Formula  Symmetry  Theory  Result
PbSbSe2F  P4/nmm  HSE06  theoretical E<sub>g</sub>^dir 0.38 eV; theoretical energy gap including spin-orbit interaction 0.21 eV; theoretical minimum direct band gap with spin-orbit coupling 0.21 eV
orthorhombic Sr<sub>3</sub>PbH<sub>2</sub>  No. 63  r2SCAN+rVV10 shifted to the HSE06 gap  refractive index along the a axis at 589 nm 2.01; refractive index along the b axis at 589 nm 2.91; refractive index along the c axis at 589 nm 2.95
monoclinic LaMg<sub>11</sub>Rh  No. 12  r2SCAN  worst-axis resistivity scaling figure of merit ρ<sub>0</sub> × λ 20.1 ×10⁻¹⁶ Ω m²
tetragonal La<sub>2</sub>MgZn<sub>4</sub>Si<sub>3</sub>  No. 115  r2SCAN  number of 5d electrons per lanthanum atom in filled states 2.6; lanthanum 5d band centre (filled states only, Fermi level at zero) -2.80 eV; number of 4f electrons per lanthanum atom in filled states 0.2; lanthanum 4f band centre (filled states only, Fermi level at zero) -1.98 eV; number of 3d electrons per zinc atom in filled states 9.9; zinc 3d band centre (filled states only, Fermi level at zero) -8.14 eV
triclinic C<sub>12</sub>H<sub>8</sub>N<sub>2</sub>NaO<sub>8</sub>P  No. 2  r2SCAN+rVV10  44 component of the elastic stiffness tensor in Voigt notation 6.1 GPa; 55 component of the elastic stiffness tensor in Voigt notation 4.4 GPa; 66 component of the elastic stiffness tensor in Voigt notation 4.8 GPa; 14 component of the elastic stiffness tensor in Voigt notation 1.8 GPa; 15 component of the elastic stiffness tensor in Voigt notation -0.3 GPa; 16 component of the elastic stiffness tensor in Voigt notation -1.0 GPa
triclinic C<sub>30</sub>H<sub>36</sub>Cl<sub>4</sub>Mn<sub>2</sub>N<sub>6</sub>  No. 2  r2SCAN+rVV10  ΔE<sub>hull</sub> 160 meV per atom; atomisation energy per atom 4.75 eV per atom; mass per unit volume 1.55 g cm⁻³
orthorhombic Sr<sub>3</sub>GaN<sub>3</sub>  No. 62  HSE06  theoretical bandgap 2.07 eV
tetragonal BaMg<sub>2</sub>Ag<sub>2</sub>  No. 139  r2SCAN  worst-axis resistivity scaling figure of merit ρ<sub>0</sub> × λ 25.8 ×10⁻¹⁶ Ω m²